Crystal	System	Functional	Remark	Log10 of the net rate per site in s⁻¹, ignoring competing reactions (150 °C)	Log10 of the net rate per site in s⁻¹, ignoring competing reactions (250 °C)	Log10 of the net rate per site in s⁻¹, ignoring competing reactions (350 °C)
a-HfO2 (6.7 OH/nm²)	reaction O-H* + HfCp(OMe)3 → O-Hf(C5H5)(OMe)2* + MeOH (HfCp(OMe)3 = (cyclopentadienyl)trimethoxohafnium) at a full inhibitor layer of (dimethylamino)trimethylsilane (bound by SiMe3(NMe2) + H* → SiC3H9* + C2H7N; 2.5 per nm²), surface cell area 1.19 nm², p = 10 Pa	transition-state theory on optB88-vdW//r²SCAN+rVV10	not checked against measurements; one patch of a glass that a learned potential made; with estimated vibrations	-8.0	-7.9	-7.8